HISS gives an O vacancy with added 2 F near the interface of amorphous HfO2 on amorphous In3GaZn2O8 (2.9 Å into the amorphous In3GaZn2O8 from interface 1) (remark: one site in one model; shallow levels aren't counted) a q for E$_{VBM}$ ≤ E$_F$ ≤ E$_{CBM}$ in a-In$_3$GaZn$_2$O$_8$ of 0.00 e.
r²SCAN gives interstitial H near the interface of amorphous Al2O3 on amorphous In3GaZn2O8 (0.5 Å into the amorphous Al2O3 from interface 2, bonded to 1 O at charge +1, bonded to 1 In + 1 Zn at charge -1) (remark: one site in one model; shallow levels aren't counted; its depth differs with its charge) a q for E$_{VBM}$ ≤ E$_F$ ≤ E$_{CBM}$ in a-In$_3$GaZn$_2$O$_8$ of 1 e.